First-principles data

| compound | system | method | remark | stable charge with the Fermi level at the VBM of bixbyite In2O3 [e] | stable charge with the Fermi level at the CBM of bixbyite In2O3 [e] |
|---|---|---|---|---|---|
| oxygen vacancy complexed with 2 H in the vicinity of the interface of amorphous Al2O3 with bixbyite-type In2O3(001) | 5.2 Å from interface 1 on the amorphous Al2O3 side | HISS | one site in one model; shallow levels aren't counted; the passivant doesn't stay bonded at the defect; includes a wider rearrangement of the stack | 4 | 2 |